Computed values

Formula & Space group & System & Method & Calculated lowest direct bandgap [eV] \\
\hline
Li4OBr2(100) slab & I4/mmm & t_film = 7.8 Å & hybrid DFT (HSE06) & 5.322 \\